[DFT-r2SCAN] Ce2Co12P7 [No. 174]: theoretical band-gap energy = 0.00 eV
[DFT-r2SCAN] MgPd3Au2 [No. 189]: ε″ (interband, 3 eV) = 11, ε″ (interband, 5 eV) = 4.6
[DFT-HSE06] CsCdTiCl6 [No. 5]: theoretical minimum direct band gap = 2.86 eV
[r²SCAN+rVV10 shifted to the HSE06 gap] Sr2InSe4 [No. 2]: long-wavelength refractive index = 2.42, clamped-ion dielectric permittivity ε(∞) = 5.85, refractive index at 589 nm = 2.60, Δn(λ → ∞) = 0.094, Δn(589 nm) = 0.201, E_onset (direct absorption, α = 1/μm) = 1.88 eV
[DFT-r2SCAN] AcBeGeH [No. 156]: non-SOC r2SCAN band gap = 0.84 eV
[DFT-r2SCAN] CoNi2Pd [No. 123]: optical dielectric constant (real part, 633 nm) = -19, imaginary part of the dielectric constant at a wavelength of 633 nm = 19
[DFT-r2SCAN] Y4Ir3Ag [No. 166]: (ρλ)_max (worst transport axis) = 15.2 ×10⁻¹⁶ Ω m²
[r²SCAN+rVV10] PbSe2 [No. 58]: me* along c = 0.48 m₀, conduction-band effective mass along b = 0.70 m₀, electron effective mass along a = 0.76 m₀
[DFT-r2SCAN] Zr3ZnS [No. 63]: plasma frequency = 3.04 eV, Fermi velocity vF (rms) = 2.87 ×10⁵ m/s, ρ·λ = 16.4 ×10⁻¹⁶ Ω m², lowest plasma frequency ωp = 2.36 eV, largest intraband plasma frequency = 4.06 eV, product of bulk resistivity and mean free path (ρ0λ) along the optimal axis = 9.65 ×10⁻¹⁶ Ω m²
[r²SCAN+rVV10 shifted to the HSE06 gap] AgAlSiSe4 [No. 82]: long-wavelength refractive index = 2.45, clamped-ion dielectric permittivity ε(∞) = 6.01, refractive index at 589 nm = 2.59, Δn(λ → ∞) = 0.058, Δn(589 nm) = 0.057, νd = 13
[DFT-r2SCAN] Zr2RuAl3 [No. 194]: mean imaginary dielectric constant ε₂ due to interband transitions at wavelengths of 800 to 2500 nm = 36
[r²SCAN+rVV10] Tl2Mg(CO3)2 [R-3]: average volume per atom = 14.3 A^3/atom
[DFT-r2SCAN] LaAu2ZnGe [No. 119]: mean atoms-in-molecules (AIM) charge on La = 1.69 e, mean atoms-in-molecules (AIM) charge on Au = -1.05 e, mean atoms-in-molecules (AIM) charge on Zn = 0.33 e, mean atoms-in-molecules (AIM) charge on Ge = 0.09 e
[r²SCAN+rVV10] Ga2Se2S [No. 44]: hole effective mass along [100] = 0.43 m₀, hole effective mass along [001] = 2.1 m₀, hole effective mass along the b axis = 9.3 m₀
[r²SCAN+rVV10] Pb2TeS [R-3m]: convex hull distance ΔE_hull = 23 meV/atom, cohesive energy (E_coh) = 3.50 eV/atom, mass density = 7.95 g/cm3, E_form (SOC) = -0.452 eV/atom
[DFT-r2SCAN] NiSnSe [No. 29]: reflectivity at 450 nm = 53 %, reflectivity at 550 nm = 56 %, reflectivity at 633 nm = 57 %, reflectivity at 650 nm = 57 %